* Cu$_{2}$BaO$_{2}$ in I4$_{1}$/amd, +3% biaxial strain in the (001) plane: HSE06 hybrid DFT computed minimum direct energy gap 2.432 eV